Calculated properties

V₂NiB₂ (P4/mbm); r2SCAN meta-GGA; avg. Im ε_inter for λ from 800 to 2500 nm: 35
NiRuSn₄ (I4/mcm); r2SCAN meta-GGA; avg. Im ε_inter for λ from 800 to 2500 nm: 32